Simulation summary

[DFT (r2SCAN)] NpPdNa2O6 in R-3: electric field gradient Vzz at Na = 1.08 ×10²¹ V/m², asymmetry parameter η of the Na EFG tensor = 0.00, magnitude of CQ(Na) = 2.70 MHz, highest Na NQR frequency = 1.35 MHz, electric field gradient Vzz at O = 11.2 ×10²¹ V/m², asymmetry parameter η of the O EFG tensor = 0.04
[DFT (r2SCAN)] Ag2NiLa in Cmcm: electric field gradient Vzz at La = 4.64 ×10²¹ V/m², asymmetry parameter η of the La EFG tensor = 0.59, magnitude of CQ(La) = 23.1 MHz, highest La NQR frequency = 4.77 MHz, electric field gradient Vzz at Ni = 8.05 ×10²¹ V/m², asymmetry parameter η of the Ni EFG tensor = 0.01
[DFT (r2SCAN)] Re2Sr3O9 in R-3m: electric field gradient Vzz at Re = 2.16 ×10²¹ V/m², asymmetry parameter η of the Re EFG tensor = 0.00, magnitude of CQ(Re) = 101 MHz, highest Re NQR frequency = 30.4 MHz
[DFT (r2SCAN)] V5Mn4Rh in P4/mmm: electric field gradient Vzz at Rh = -1.63 ×10²¹ V/m², asymmetry parameter η of the Rh EFG tensor = 0.00
[r2SCAN+rVV10] InLa3Tl4S8 in R-3m: electric field gradient Vzz at La = 6.88 ×10²¹ V/m², asymmetry parameter η of the La EFG tensor = 0.24, magnitude of CQ(La) = 34.3 MHz, highest La NQR frequency = 7.30 MHz, electric field gradient Vzz at In = 0.24 ×10²¹ V/m², asymmetry parameter η of the In EFG tensor = 0.00
[DFT (r2SCAN)] Ca8In2Al in Immm: electric field gradient Vzz at In = -5.63 ×10²¹ V/m², asymmetry parameter η of the In EFG tensor = 0.38, magnitude of CQ(In) = 105 MHz, highest In NQR frequency = 17.3 MHz, electric field gradient Vzz at Al = -1.19 ×10²¹ V/m², asymmetry parameter η of the Al EFG tensor = 0.72
[DFT (r2SCAN)] VNi12Al3 in P4/mmm: electric field gradient Vzz at V = 0.72 ×10²¹ V/m², asymmetry parameter η of the V EFG tensor = 0.00, magnitude of CQ(V) = 0.905 MHz, highest V NQR frequency = 0.194 MHz
[r2SCAN+rVV10] niobium tetrabromide in C2/m: electric field gradient Vzz at Nb = 1.19 ×10²¹ V/m², asymmetry parameter η of the Nb EFG tensor = 0.18, magnitude of CQ(Nb) = 9.24 MHz, highest Nb NQR frequency = 1.54 MHz